According to HSE06, perovskite RbCuF$_3$ (100) (I4/mcm, No. 140) (thickness t = 8.8 Å) (remark: doubtful: it includes the strain energy of another functional's geometry) has a γ$_{surf}$ of 0.22 J/m².
According to rev-vdW-DF2, a Sn$_{\mathrm{Si}}$ center (next to 1 Mo, 5 Pt and 2 Si) in MoPt$_2$Si$_3$ (Pmc2$_1$, No. 26) (substitution level 1/12) (remark: doubtful: it includes the strain energy of another functional's geometry) has a substitution energy of 1.39 eV.